formula & system & functional & remark & ⁶⁷Zn quadrupole coupling C_Q (eQV_zz/h) [MHz] \\
\hline
amorphous Ga-Zn oxide (Ga:Zn = 1:2) & Zn atom (bonded to 4 O; 3.72 Å from the defect) at an O vacancy with one H 2.8 Å away (charge -1; as H on metal; the missing O was bonded to 3 Ga; the metals nearest to the vacant site are Ga at 1.5 Å, Ga at 1.6 Å, Ga at 2.5 Å, Zn at 3.3 Å and Zn at 3.7 Å) & LAK on r2SCAN geometries & such values missed their lab check; a learned potential made the glass; metals trap two of the electrons, and in HSE06 such forms are almost never as stable as charge +1 & 21.3 \\